Computed values

We ran LAK on r2SCAN geometries on an O atom (bonded to 2 Ga and 1 Zn at 1.84 to 2.13 Å) in a-InGaZnO$_4$ model prepared by cooling at 3 K/ps (quenched sample no. 6, free of defects) (remark: such values missed their lab check; a learned potential made the glass; the sign means little, as η is near 1) and found that its nuclear quadrupole coupling constant C_Q of ¹⁷O is -5.04 MHz. When S-substituted polar orthorhombic HfO$_2$ (Pca2_1) with S on 6.25% of the anion sites (tetragonal-phase-mediated homogeneous ferroelectric switching, Hf$_{32}$O$_{60}$S$_4$ supercell, zero external stress) is calculated with r2SCAN+rVV10 (remark: the tetragonal structure is distorted), the V/N$_{cation}$ at the transition state is 35.28 Å³ and the calculated band gap E$_g$ (at the transition state) is 2.86 eV. We ran HSE06 on r2SCAN geometries on GaAlAs$_2$ in the P-4m2 structure with 6.25% Si occupancy of the As sublattice (1.4×10²¹ cm⁻³) (ordered alloy, neutral dopants in a periodic supercell, undoped r2SCAN lattice parameters, without SOC) (remark: this method missed its lab check) and found that its Drude optical mass parallel to c for the rigid valence bands of the undoped host with the same number of holes is 0.493 m₀ and its rigid-band in-plane (⊥ c) optical effective mass of the undoped host at the same hole density is 0.495 m₀. We ran PBEsol on the band of the rock of CH3 bonded to Si (mixed with the antisymmetric Si-C stretch of CH3 bonded to Si; the 2nd highest in wavenumber of 3 such; 2 modes per cell) at the reacting site after the step Si-H* + SiMe3(NMe2) → Si-SiMe3* + HNMe2 on 4H-SiC(0001), with one H on each top Si atom (1.0 nm² cell) (remark: the product may have lower forms) and found that its ω$_{harm}$ (intensity-weighted mean) is 731 cm⁻¹. We ran HSE06 on an Al–Si defect pair (Al$_{\mathrm{Si}}$–Si$_{\mathrm{Hf}}$) in zircon-type HfSiO$_4$ (lowest-energy configuration for each charge state) (remark: not checked against measurements) and found that its lowest of the three principal elastic dipole components, charge -1, Fermi level pinned to the VBM (positive = lattice dilation) is -13.4 eV, its second-largest principal value of the elastic dipole tensor P$_{ij}$ at q = -1 with the Fermi level at the valence band edge (positive sign for expansion) is -5.9 eV and its maximum principal elastic dipole, charge -1, E$_F$ − E$_{VBM}$ = 0 (positive for expansion) is 17.1 eV. When the reaction NO* → N* + O* on Al/Cu-terminated θ-CuAl2(101) is calculated with harmonic transition-state theory on r2SCAN+rVV10//rev-vdW-DF2 (remark: the same calculation in rev-vdW-DF2 missed its lab check on barriers), the log10 k$_{fwd}$ (s⁻¹) at 200 °C is 12.1, the log10 k$_{fwd}$ (s⁻¹) at 300 °C is 12.3 and the log10 k$_{fwd}$ (s⁻¹) at 400 °C is 12.4. When Sb migration by the vacancy mechanism in TaC in Fm-3m (on Ta's site, paired with a vacancy of Ta) is calculated with PBEsol on r2SCAN geometries (remark: not checked against measurements), the impurity–vacancy binding energy (positive if attractive) is 0.10 eV. We ran r2SCAN on an isolated [2-1-10] nanowire with a diameter of 0.97 nm, made of Re in P6$_3$/mmc (14 atoms per period) and found that its bond deficit of the ideal cut normalised to the bulk bond count (r$_{cut}$ = 3.29 Å) is 25 % and its ratio of undercoordinated to total atoms N$_{uc}$/N$_{tot}$ for the ideal bulk truncation is 71 %. When an O atom (bonded to 1 In and 3 Zn; 3.17 Å from the defect) at an O vacancy (charge +2; the missing O was bonded to 2 In and 2 Zn; nearest metals In at 2.4 Å, In at 2.5 Å, Zn at 2.5 Å, Zn at 2.9 Å and Zn at 2.9 Å) in a-InZnO (In:Zn = 1:3) is calculated with r2SCAN (remark: not checked against measurements; a learned potential made the glass; without the cell's charged background, about 0.2 eV higher per unit of positive charge; with the core hole its sign may differ), the O 1s BE shift (initial state only) vs. mean O BE of the defect-free film is 0.81 eV and the O 1s binding energy shift without final-state effects, relative to the same atom in the absence of the defect is 0.33 eV. When an O atom (bonded to 1 In and 2 Ga; 3.30 Å from the defect) at an O vacancy (charge 0; the missing O was bonded to 2 In and 1 Ga; nearest metals In at 1.3 Å, In at 1.8 Å, Ga at 2.9 Å, Zn at 3.3 Å and Zn at 3.5 Å) in amorphous indium gallium zinc oxide with an atomic ratio of In:Ga:Zn = 1:3:2 is calculated with r2SCAN (remark: such values missed their lab check; a learned potential made the glass), the nuclear quadrupole coupling constant C_Q of ¹⁷O is 5.62 MHz and the η$_Q$ is 0.41. When the cleavage of SiCl$_4$* into SiCl$_3$* and Cl* on the (111) face of Ni/Si-terminated NiSi predosed with 1.9 acac per square nanometre (1.54 nm² cell, acac: acetylacetonate) is calculated with r2SCAN+rVV10//rev-vdW-DF2 (remark: the same calculation in rev-vdW-DF2 missed its lab check on clean surfaces' barriers; the barrier may be too low, as DFT didn't follow the whole path), the E$_a$ from the adsorbed reactant is 0.94 eV and the E$_{TS}$ relative to the gas-phase reactant is 0.40 eV. We ran CCSD(T)//ωB97X-D3(BJ) on the gas-phase ligand exchange TiH3I + SiH4 → TiH4 + SiH3I (remark: not checked against measurements; the saddle lies below the separated products; its basis overbinds saddles with such heavy atoms, so the barrier is probably too low) and found that its singlet TS enthalpy relative to isolated reactants (T = 298 K) is 71.3 kJ/mol. We ran PBEsol on an SnS-type monolayer of SnSiSe2 (Si and Se above, Sn and Se below) (in a form with the polar displacement along the diagonal, on its own relaxed lattice) (remark: not checked against measurements; the gap closes away from the polar form, so it's sensitive to the k-mesh) and found that its relative energy (polar phase set to zero) is 22.43 meV per 4-atom cell. When a freestanding Hf$_{0.5}$Zr$_{0.5}$O$_2$ membrane with (-111) faces and 6 cation layers, derived from the monoclinic P21/c polymorph (Hf and Zr in alternate planes, with 2 H2O taken up on each face, doped with 2 Gd for Hf and 1 O vacancy per 44 Å² cell, dopants in the outermost cation layer at the face with the higher vacuum level before doping) is calculated with LDA on r2SCAN+rVV10 geometries (remark: not checked against measurements; sensitive to the arrangement of H), the change with doping in E$_{vac}$(high) − E$_{vac}$(low), with high and low denoting the faces as ranked before doping is -1.47 eV. When XeF$_2$ adsorbed at the bare (110) facet of In$_{0.5}$Ga$_{0.5}$As (non-dissociative adsorption, θ = 0.69 nm⁻²) is calculated with r2SCAN+rVV10 (remark: this method missed its lab check; the alloy is an ordered stand-in; at best metastable, as a reacted form is lower in r2SCAN+rVV10), the adsorption energy (negative if bound) is -0.67 eV. When the reaction Co(CO)3(NO)* → Co(CO)3* + NO* on Si-terminated CoSi2(111) precovered with 2.7 N(CH3)2 per nm² (1.12 nm² cell) is calculated with harmonic transition-state theory on optB88-vdW//rev-vdW-DF2 (remark: the same calculation in rev-vdW-DF2 missed its lab check on clean surfaces' barriers; DFT didn't follow the whole path; may be too fast, as any rise to the separated fragments isn't counted), the log10 k$_{fwd}$ (s⁻¹) at 200 °C is 9.6, the log10 k$_{fwd}$ (s⁻¹) at 300 °C is 9.9 and the log10 k$_{fwd}$ (s⁻¹) at 400 °C is 10.1. When Al–N bond cleavage in Al(OH)$_2$(H$_2$O)-NH$_2$ (a cluster model of AlN) by HCl in aqueous solution (with 3 extra waters treated explicitly, 1 mol L⁻¹ preassembled etchant, metal first coordinates the incoming group) is calculated with ωB97M-V/C-PCM//B3LYP-D4 (remark: this method missed its lab check; the metal has fewer neighbors than in many solids, so may react far more easily than its film; the metal may hold too few waters; ωB97M-V's barriers on metals are below measured ones), the Gibbs energy of activation at 25 °C taken as the largest increase from the reactants or any preceding minimum is 39.5 kJ/mol and the log10 of the Eyring rate constant per bond (s⁻¹) at 25 °C and 1 M preassociated etchant is 5.9. When Ru in Fm-3m (compressed along the [111] axis, cell otherwise free to relax) is calculated with r2SCAN (remark: past the first instability in r2SCAN), the minimum phonon frequency over q-points commensurate with a small supercell at a compressive strain of 6% (excluding acoustic modes at Γ, imaginary given as negative) is -1.57 THz, the minimum phonon frequency over q-points commensurate with a small supercell at a compressive strain of 8% (excluding acoustic modes at Γ, imaginary given as negative) is -3.40 THz and the minimum phonon frequency over q-points commensurate with a small supercell at a compressive strain of 14% (excluding acoustic modes at Γ, imaginary given as negative) is -7.69 THz. We ran transition-state theory on PBE0-D3(BJ) on r2SCAN+rVV10 geometries on one triplet O2 molecule in amorphous HfAl2O5 (remark: not checked against measurements; a learned potential made the glass; the search can miss sites where the gas takes an electron or reacts; for the intact gas, which may also react with the glass; uncertain by an order of magnitude or more; a real film may be far more permeable; in some cells the gas is partly an ion, which semilocal DFT favours, or the barrier is only a lower bound for its path, or a lower path may be missing, or some of the gas's spin passes to the glass, or one of the path's saddles is unconfirmed, so the barrier may be too low, or what the saddle joins is unconfirmed, or the top is approximate, as no saddle converged, or another electronic state may be lower) and found that its log10 P (P in mol m⁻¹ s⁻¹ Pa⁻¹, dilute gas, 25 °C, median of 5 cells) is -84.3, its log10 P (P in mol m⁻¹ s⁻¹ Pa⁻¹, dilute gas, 200 °C, median of 5 cells) is -59.1 and its log10 P (P in mol m⁻¹ s⁻¹ Pa⁻¹, dilute gas, 400 °C, median of 5 cells) is -46.2. We ran DD-PBE0 on HSE06 geometries on a B–Ge defect pair (B$_{\mathrm{C}}$–Ge$_{\mathrm{C}}$) in diamond (C) (charge 0, spin 1/2, about C3v symmetry, nucleus: C with 4 C at 1.52 to 1.56 Å, 4.23 Å from the atom with the most spin, mean of 3 alike) and found that its isotropic ¹³C hyperfine coupling constant is 6.15 MHz, its b(¹³C) (where A∥ = a + 2b) is 2.49 MHz and its site spin magnetisation (Voronoi-cell integration) is 0.017 electrons. We ran rev-vdW-DF2 on SiH$_3$(ads) → SiH$_2$(ads) + H(ads) on the Pt(111) surface (remark: not checked against measurements) and found that its reaction energy at infinite separation of the adsorbed species is -1.05 eV. We ran ωB97X-D3(BJ) on the saddle point for the gas-phase Pt(NH$_2$)$_3$F$_3$ + NH$_3$ → Pt(NH$_2$)$_4$F$_2$ + HF protonolysis reaction (S = 0 pathway) and found that its absolute frequency of the imaginary mode is 186 cm⁻¹ and its q$_{Hirshfeld}$ (first reactant fragment) is -0.27 e. When hydrolytic Si–N scission mediated by aqueous H3PO4 in a SiF3-NHSi(OH)3 cluster representing silicon nitride (3 further explicit waters, etchant at 1 mol/L, an alternative to the lowest path found, associative path) is calculated with PBE0-D3(BJ)/SMD//B3LYP-D4 (remark: this method missed its lab check; ωB97M-V's Si-N barriers are far below those from measured etch rates), the Gibbs energy of activation at 25 °C taken as the largest increase from the reactants or any preceding minimum is 53.2 kJ/mol. We ran PBEsol ΔSCF on r2SCAN+rVV10 geometries on an O atom (in C7H9O3Ru; bonded to O and C; one of 2 alike) of the adsorbed product of the step O-Ru(EtCp)* + O3 → O-Ru(EtCpO3)* (earlier: Ru(EtCp)(dmpd) binds at O-H and loses dmpd as Hdmpd; dmpd = 2,4-dimethylpentadienyl) on α-cristobalite SiO$_2$(101) with 4.9 Q³ silanols/nm² (adsorbate coverage of 0.61 per nm²) (remark: its lab check passed, but had no case like this; the product may have lower forms; less sure, as electrons probably drifted into a level that the hole pulls down) and found that its O 1s binding energy (referenced to the vacuum level of the adsorbate-free surface, calibrated to one measured line) is 539.06 eV and its O 1s BE shift from the substrate signal is 1.12 eV. We ran PBEsol on r2SCAN geometries on a Mg interstitial (Mg$_{\mathrm{i}}$) in tungsten nitride (WN) in Pm-3m (remark: not checked against measurements) and found that its Mg defect formation energy (reference: elemental bulk Mg) is -1.14 eV. We ran r2SCAN+rVV10 on a single H adatom on clean InP(110) and found that its distance to the closest P atom at the energetically most favorable site is 1.42 Å, its h$_{ad}$ at the global-minimum site (zero at the clean surface's outermost atom) is 0.73 Å, its Bader charge in the ground-state adsorption site is -0.49 e and its abs(m$_s$) of the adatom from Hirshfeld partitioning, lowest-energy adsorption site is 0.00 μB. We ran PBEsol on Mn5 cluster adsorbed on the bare WC(0001) surface with W termination (minimum-energy configuration found, non-reacted with the surface) (remark: the same calculation in r2SCAN+rVV10 missed its lab check; a cluster changed between flat and heaped in this method) and found that its energy gain per atom on clustering of isolated adatoms (positive if clustering is favorable) is 0.41 eV, its E$_{detach}$ (one atom to an isolated adatom) is 0.70 eV, its binding energy per atom relative to free atoms (positive = bound) is 3.90 eV and its binding energy relative to separate adsorbed clusters of 3 and 2 atoms (positive if bound) is 0.81 eV. We ran PW6B95-D3(BJ)//ωB97X-D3(BJ) on the product complex of the gas-phase protolysis Pt(CH3)3Cp + HBr → Pt(CH3)3Br + CpH (calculated as a singlet) (remark: not checked against measurements) and found that its enthalpy change from the free reactants at 298 K is -41.9 kJ/mol. When the reactant complex of the gas-phase abstraction ScCl3 + GeH3 → ScCl2 + GeH3Cl (doublet) is calculated with r2SCAN-D4//ωB97X-D3(BJ) (remark: not checked against measurements), the enthalpy change from the free reactants at 298 K is -50.3 kJ/mol. We ran PBE0-D3(BJ)//ωB97X-D3(BJ) on the gas-phase DEA channel MoCl$_5$(py) + e⁻ → MoCl$_5$⁻ + py (py: pyridine) (remark: not checked against measurements) and found that its thermodynamic energy threshold E$_{thr}$ at 0 K is -2.98 eV. We ran HSE06 on Fe_i near the SiO$_2$/Si(001) interface in model 2 (1.5 Å into the Si from interface 1, bonded to 4 O at charge +2, bonded to 6 Si at charge -2, Fermi level at the VBM of Si, against bcc Fe) (remark: one site in one model; includes a wider rearrangement of the stack; its rebonding leaves an atom further out short of a bond; the defect moves or rebonds away from this site; a hybrid's energy for a metal is a doubtful reference; not checked against measurements) and found that its E^f (q = -2) is 5.88 eV. When CH$_4$ on Al/Ru-terminated RuAl(110) is calculated with RPBE//rev-vdW-DF2 (remark: the same calculation in rev-vdW-DF2 missed its lab check), the adsorption energy E$_{ads}$ (negative = bound) is 0.13 eV.